monoclinic AgCuAl2 (space group Cm, no. 8) was studied in HSE06 hybrid DFT, where its D(E) averaged from about 0.2 eV below to about 0.2 eV above E_F equals 0.282 states/eV per atom and its average v_F equals 10.12 10⁵ m/s. tetragonal Cu2AlBSe4 (space group I-4, no. 82) (under uniaxial strain of +3% in the [001] direction, other dimensions fixed) was studied in HSEsol, where its min. optical phonon freq. at Γ (imag. as negative) equals 72.42 cm-1. Within EV93, monoclinic Mg6TeS5 (space group Pm, no. 6) is found to have a hole conductivity effective mass (directional harmonic mean) of 0.646 m0. orthorhombic Sr2MgCdAl8 (space group Immm, no. 71) was studied in HISS, where its mean atomic volume equals 22.4 A^3/atom. Within DFT (PBEsol), tetragonal KNa2AsO4 (space group I-42m, no. 121) is found to have a static refractive index n(0) averaged over directions of 1.618 and a refractive index difference n_e − n_o of 0.009. orthorhombic Hf2TiN (space group Cmmm, no. 65) was studied in MACE-MPA-0 (machine-learned potential) (remark: without LO-TO splitting), where its highest Γ-point phonon frequency equals 466 cm-1. monoclinic Cs2AcLaTeS3 (space group Pm, no. 6) (constrained to the Cs2AcLaSeS3 lattice) was studied in r2SCAN meta-GGA, where its average nearest-neighbor distance equals 3.091 Å and its mean bond length between the Te site and its 3 nearest neighbours equals 3.230 Å. Ti2Hf3CN4 (space group P-6m2) was studied in PBEsol+DMFT, where its largest screened d-shell local moment in the paramagnetic phase equals 0.099 μB, its instantaneous d-shell moment (maximum over sites) equals 1.417 μB and its quasiparticle mass enhancement 1/Z equals 1.043. Within TPSS, Cs2PtF4Cl2 (space group I4/mmm) (remark: doubtful: it includes the strain energy of another functional's geometry) is found to have an E_f of -1.85 eV per atom. hexagonal HfTa2V3N6 (space group P-6m2, no. 187) was studied in PET-OMat-S (machine-learned potential), where its mean atomic volume equals 9.9 A^3/atom. 3R-TaSe2 (at 2 GPa) was studied in r2SCAN+D3(BJ), where its a equals 3.423 Å, its c equals 18.77 Å, its ρ_calc equals 8.865 g/cm^3, its average nearest-neighbor distance equals 2.581 Å, its distance from selenium to the closest atom in its first coordination shell equals 2.579 Å and its maximum distance from Se to its first-shell neighbors equals 2.583 Å. In experiments on TaSe2 (3R, R3m) at ambient pressure, a = 3.428 Å and the density is 8.6 g/cm³. PdWP2 (space group P63/mmc) (on the lattice of NiWP2) was studied in DFT (PBEsol), where its D(E) averaged from about 0.2 eV below to about 0.2 eV above E_F equals 0.234 states/eV per atom. orthorhombic La2I5Br (space group Amm2, no. 38) was studied in rVV10, where its bulk modulus equals 22 GPa. VCu3 (space group Pm-3m) was studied in HSE06 hybrid DFT, where its mean atomic volume equals 13.3 A^3/atom. rhombohedral Cu3VS3Se (space group R3m, no. 160) was studied in vdW-DF3-opt1, where its hole conductivity effective mass (directional harmonic mean) equals 0.625 m0. CaMgGe2Al (space group I-4m2) was studied in MACE-MPA-0 (machine-learned potential), where its bulk modulus equals 49 GPa.